* Zr2PdAl [P4/mmm]: LDA DOS within ~0.2 eV of E_F 0.733 states/eV per atom
* Fe4Pd5 [I4/mmm]: r2SCAN DOS within ~0.2 eV of E_F 0.881 states/eV per atom, DOS spin polarization near E_F -70.16 %, maximum site-projected spin moment 3.313 μ_B